Calculated properties

clean Si0.5Ge0.5(001)-2×1, strained to the lattice of Si (−2.0%), reaction SiH3CH3(g) → SiH2CH3* + H* (dissociative adsorption; SiH2CH3 goes to the Ge atom and H to the Si atom) at the two atoms of one dimer (bare Si and bare Ge), 2.36 nm² cell / HSE06-D3(BJ)//r2SCAN+rVV10 (remark: not checked against measurements; one random arrangement of the alloy) / E_ads before reaction (negative = bound) -0.79 eV / reaction energy from separated reactants to product -2.02 eV
the reaction Co(CH2CHCH2)(CO)3* → Co(CH2CHCH)(CO)3* + H* on Si-terminated CoSi2(111) precovered with 6.1 Co per nm², 1.49 nm² cell / rev-vdW-DF2 (remark: further bonds break past the saddle) / C-H bond length in the transition state (breaking bond) 1.67 Å / ν‡ (magnitude of the imaginary frequency, fixed slab) 727 cm^-1 / net Bader charge on the adsorbate in the activated complex -0.96 e / zero-point vibrational energy correction to the forward reaction barrier -0.18 eV
bare InAs(110), surface As atom (bonded to H and 3 In; 0.4 Å below the adsorbate-free surface's top heavy atom) beside the adsorbed product of the step MeOH → OMe* + H* (MeOH dissociates at a bond to H), coverage 0.64 per nm² / r2SCAN+rVV10 (remark: the product may have lower forms) / As-H bond distance 1.51 Å / distance from As to its nearest bonded In neighbour 2.63 Å / largest bonded As–In distance 2.75 Å
Ru(0001), with a quarter layer of O in hcp hollows (2×2), C atom (bonded to 3 H and C; one of 2 alike) of intact adsorbed Hf(MeCp)2Me(OMe), coverage 0.57 per nm² / PBEsol ΔSCF on r2SCAN+rVV10 geometries (remark: not checked against measurements; at best metastable, as a reacted form is lower) / core-level C 1s binding-energy shift (relative to C bonded to 3 H and C in gaseous Hf(MeCp)2Me(OMe), after adding the adsorbate-free surface's work function) -0.80 eV
Ge(100)-(2×1) with each dimer capped by two H, one per atom, plus 12.5 adsorbed O per nm², reaction H2O(g) → O(surface) + H2(g), 1.28 nm² cell / r2SCAN+rVV10 (remark: this method missed its lab check on metals; a rebuilt layer, which a real surface needn't reach) / mean differential reaction energy over the range from zero to this coverage -0.26 eV
gas-phase ligand exchange between RhHF5 and BH3 to form RhH2F4 and BH2F / ωB97X-D3(BJ) (remark: a species has a lower, rearranged form) / reacting Rh-F bond length in reactant 1 1.90 Å / MBO(Rh–F) for the reacting bond in the first reactant 0.77 / Hirshfeld stockholder charge of the first reactant's rhodium atom 0.92 e
A-lanthanum oxide, La-site Hf next to an O interstitial, charge 0, spin 1/2, about Cs symmetry, nucleus: O with 1 Hf at 2.02 Å, 1 O at 2.13 Å and 2 La at 2.47 Å, part of the defect, 2.13 Å from the atom with the most spin / HSE06 hybrid DFT (remark: this charge is never the stable one) / ¹⁷O HFC principal value A_ii (lowest in magnitude) -3.60 MHz / principal component of A(¹⁷O) with the second-largest magnitude -4.94 MHz / largest-magnitude principal value of the ¹⁷O hyperfine tensor -225 MHz / core-polarisation term of the isotropic ¹⁷O HFCC 63.3 MHz
amorphous In-Ga oxide (In:Ga = 1:2), O atom (bonded to 1 In and 2 Ga; 3.23 Å from the defect) at an O vacancy with one H 2.3 Å away (charge -1; as H on metal; the missing O was bonded to 1 In and 3 Ga; the metals nearest to the vacant site are Ga at 1.6 Å, Ga at 1.7 Å, Ga at 2.3 Å, In at 2.7 Å and Ga at 3.3 Å) / HSE06 on r2SCAN geometries (remark: such values missed their lab check; a learned potential made the glass; metals trap two of the electrons, and in HSE06 such forms are almost never as stable as charge +1) / oxygen-17 quadrupolar coupling C_Q 5.70 MHz